Simulation summary

We ran optPBE-vdW on RbCdInBr₆ (P312) and found that its formation energy per atom is -1.3 eV per atom.
We ran PBEsol on CaMn₂Bi₂ (P3̄m1) (remark: not the ground state) and found that its formation energy per atom is 0.1 eV per atom.
We ran HSE06 on Cu2Ga2STe3 (C2) and found that its formation energy per atom is -0.5 eV per atom.
We ran r2SCAN+D3(BJ) on CsRb₂KF₄ (Imm2) and found that its formation energy per atom is -2.8 eV per atom.